| formula | space group | system | method | remark | result | observed |
|---|---|---|---|---|---|---|
| LiInOTe | Pmm2 | -0.8% biaxial strain in the (001) plane | DFT-PBE | - | mean density of states in a window of roughly ±0.2 eV centred on E$_F$ 0.227 states/eV per atom; average electron speed at the Fermi level 4.840 10⁵ m/s | - |
| TiAgCoAl | Pmmm | on the lattice of TiRhCoAl | LDA (VWN) | - | mean density of states in a window of roughly ±0.2 eV centred on E$_F$ 0.902 states/eV per atom; average electron speed at the Fermi level 3.067 10⁵ m/s; highest spin magnetic moment among all atomic sites 0.000 μ_B | - |
| PdPtSi$_2$ | Pmc2$_1$, #26 | (010) plane strained biaxially by +2.4% | DFT-PBEsol | - | mean density of states in a window of roughly ±0.2 eV centred on E$_F$ 0.238 states/eV per atom; E$_{strained}$ − E$_{unstrained}$ 12.18 meV/atom; half-trace of the in-plane stress tensor (compression negative) 5.556 GPa | - |
| V$_3$HfSi$_4$ | Pmm2, #25 | (100) plane strained biaxially by -1% | DFT-PBE | - | mean density of states in a window of roughly ±0.2 eV centred on E$_F$ 0.597 states/eV per atom; E$_{strained}$ − E$_{unstrained}$ 0.810 meV/atom; half-trace of the in-plane stress tensor (compression negative) -1.015 GPa | - |
| fcc Pd | - | - | DFT-PBE | - | mean density of states in a window of roughly ±0.2 eV centred on E$_F$ 2.246 states/eV per atom; average electron speed at the Fermi level 2.769 10⁵ m/s; arithmetic mean of the Voigt and Reuss shear moduli 47.23 GPa; polycrystalline Young's modulus (Hill) 129.5 GPa; C$_{11}$ 202.7 GPa; C$_{12}$ 150.0 GPa | shear modulus 50 GPa (fcc, 293 K), Young's modulus 112 GPa (in tension), C11 234.1 GPa (fcc, 0 K), C12 176 GPa (cubic, single crystal, 298 K, adiabatic) |
| MoNbN$_2$ | P$\bar{3}$m1, #164 | ε_[0001] = -1%, uniaxial | DFT-PBEsol | - | mean density of states in a window of roughly ±0.2 eV centred on E$_F$ 0.378 states/eV per atom; E$_{strained}$ − E$_{unstrained}$ 2.499 meV/atom; uniaxial tensile stress (negative in compression) -7.420 GPa | - |
| RuTiAl2 | Fm-3m | on the lattice of RuNiAl2 | DFT-PBEsol | - | mean density of states in a window of roughly ±0.2 eV centred on E$_F$ 0.924 states/eV per atom; average electron speed at the Fermi level 2.708 10⁵ m/s; near-E$_F$ spin polarization 54.83 %; C$_{11}$ 256.6 GPa; C$_{12}$ 298.1 GPa; C$_{44}$ 154.9 GPa | - |
| Au$_4$BN$_2$Cl | P4/mmm, #123 | - | DFT-PBE | - | mean density of states in a window of roughly ±0.2 eV centred on E$_F$ 0.188 states/eV per atom | - |
| Sn$_4$CuAu$_3$ | P2/m, #10 | uniaxial [001] strain of +3%, laterally clamped | DFT (r2SCAN) | - | mean density of states in a window of roughly ±0.2 eV centred on E$_F$ 0.329 states/eV per atom; E$_{strained}$ − E$_{unstrained}$ 5.902 meV/atom; uniaxial tensile stress (negative in compression) 2.973 GPa | - |
| RhPtP2F2 | P3m1 | at 1.5 GPa | DFT-PBE | - | mean density of states in a window of roughly ±0.2 eV centred on E$_F$ 0.383 states/eV per atom | - |
| Cu$_2$La | P6/mmm, #191 | - | SCAN | - | mean density of states in a window of roughly ±0.2 eV centred on E$_F$ 0.586 states/eV per atom; average electron speed at the Fermi level 5.723 10⁵ m/s | - |
| Ba2Hf2As3Br3 | P-6m2 | on the lattice of Ba2Hf2P3Br3 | DFT-PBE | - | mean density of states in a window of roughly ±0.2 eV centred on E$_F$ 0.292 states/eV per atom | - |
| cubic perovskite MoBaO$_3$ | - | - | DFT (r2SCAN) | - | mean density of states in a window of roughly ±0.2 eV centred on E$_F$ 0.381 states/eV per atom; arithmetic mean of the Voigt and Reuss shear moduli 100.7 GPa; polycrystalline Young's modulus (Hill) 257.6 GPa; C$_{11}$ 344.2 GPa; C$_{12}$ 119.2 GPa; C$_{44}$ 93.48 GPa | shear modulus 94 GPa (cubic perovskite) |
| MoWTaSi$_6$ | Cm, #8 | - | DFT (LDA) | - | mean density of states in a window of roughly ±0.2 eV centred on E$_F$ 0.244 states/eV per atom | - |
| VMnN$_2$Br$_2$ | P$\bar{6}$m2, #187 | (0001) plane strained biaxially by +1.5% | DFT (LDA) | - | mean density of states in a window of roughly ±0.2 eV centred on E$_F$ 0.498 states/eV per atom; near-E$_F$ spin polarization 17.61 %; highest spin magnetic moment among all atomic sites 4.134 μ_B | - |
| NbTiSi$_2$ | Pmmm, #47 | ε_[010] = -3%, uniaxial | DFT-PBEsol | - | mean density of states in a window of roughly ±0.2 eV centred on E$_F$ 0.584 states/eV per atom; average electron speed at the Fermi level 4.609 10⁵ m/s | - |
| VKTe$_2$ | R3m, #160 | - | DFT-PBE | - | mean density of states in a window of roughly ±0.2 eV centred on E$_F$ 0.959 states/eV per atom; average electron speed at the Fermi level 1.205 10⁵ m/s; near-E$_F$ spin polarization 97.16 %; highest spin magnetic moment among all atomic sites 2.052 μ_B | - |
| AsTe | Fm$\bar{3}$m, #225 | (111) plane strained biaxially by +0.5% | DFT (r2SCAN) | doubtful | mean density of states in a window of roughly ±0.2 eV centred on E$_F$ 0.495 states/eV per atom; average electron speed at the Fermi level 15.32 10⁵ m/s | - |
| RuO2 | I41/amd | - | DFT-PBE | - | mean density of states in a window of roughly ±0.2 eV centred on E$_F$ 0.667 states/eV per atom | - |
| Re$_2$ZrO$_8$ | - | 2D sheet | RPBE | - | mean density of states in a window of roughly ±0.2 eV centred on E$_F$ 0.386 states/eV per atom | - |
| PtIr | Pm$\bar{3}$m, #221 | fixed CoPt cell | PW91 | - | mean density of states in a window of roughly ±0.2 eV centred on E$_F$ 1.343 states/eV per atom; average electron speed at the Fermi level 3.916 10⁵ m/s | - |
| Ni$_2$CoFe$_3$ | C2/m, #12 | - | DFT-PBEsol | - | mean density of states in a window of roughly ±0.2 eV centred on E$_F$ 0.907 states/eV per atom; near-E$_F$ spin polarization -55.68 %; highest spin magnetic moment among all atomic sites 2.606 μ_B | - |
| ordered Ta$_{0.5}$Nb$_{0.5}$N | P4/mmm, #123 | - | DFT-PBEsol | - | mean density of states in a window of roughly ±0.2 eV centred on E$_F$ 0.395 states/eV per atom; average electron speed at the Fermi level 8.761 10⁵ m/s | - |
| Pb$_2$CGe | P3m1, #156 | - | PBE+D3(BJ) | - | mean density of states in a window of roughly ±0.2 eV centred on E$_F$ 0.327 states/eV per atom | - |
| InBSb$_2$ | R3m, #160 | - | DFT-PBEsol | - | mean density of states in a window of roughly ±0.2 eV centred on E$_F$ 0.231 states/eV per atom; average electron speed at the Fermi level 4.712 10⁵ m/s | - |
| InNiPdMn | F$\bar{4}$3m, #216 | - | revTPSS | - | mean density of states in a window of roughly ±0.2 eV centred on E$_F$ 0.559 states/eV per atom; average electron speed at the Fermi level 5.884 10⁵ m/s; near-E$_F$ spin polarization -28.95 %; highest spin magnetic moment among all atomic sites 3.740 μ_B | - |
| SnVS$_2$Se$_2$ | P3m1, #156 | (0001) plane strained biaxially by +0.8% | r²SCAN+rVV10 | - | mean density of states in a window of roughly ±0.2 eV centred on E$_F$ 0.375 states/eV per atom; near-E$_F$ spin polarization 76.98 %; highest spin magnetic moment among all atomic sites 1.420 μ_B | - |
| NbTiN$_2$ | P4/mmm, #123 | ε_[001] = +1.6%, uniaxial | SCAN | doubtful: the k-mesh, or the interpolation on it, may be too coarse | mean density of states in a window of roughly ±0.2 eV centred on E$_F$ 0.468 states/eV per atom; average electron speed at the Fermi level 7.591 10⁵ m/s | - |
| zinc-blende NbN | - | - | WC | - | mean density of states in a window of roughly ±0.2 eV centred on E$_F$ 0.692 states/eV per atom; average electron speed at the Fermi level 3.732 10⁵ m/s | - |
| CuNiRu | I4mm, #107 | - | DFT-PBE | - | mean density of states in a window of roughly ±0.2 eV centred on E$_F$ 1.275 states/eV per atom; average electron speed at the Fermi level 2.736 10⁵ m/s | - |
| MoHfN$_2$ | P$\bar{6}$m2, #187 | - | DFT-PBE | - | mean density of states in a window of roughly ±0.2 eV centred on E$_F$ 0.268 states/eV per atom; average electron speed at the Fermi level 2.281 10⁵ m/s; arithmetic mean of the Voigt and Reuss shear moduli 178.6 GPa; polycrystalline Young's modulus (Hill) 444.3 GPa; C$_{11}$ 512.2 GPa; C$_{12}$ 168.7 GPa | - |
| SnAlMn$_6$C$_2$ | P4/mmm, #123 | - | rSCAN | - | mean density of states in a window of roughly ±0.2 eV centred on E$_F$ 0.725 states/eV per atom; near-E$_F$ spin polarization -22.63 %; highest spin magnetic moment among all atomic sites 2.762 μ_B | - |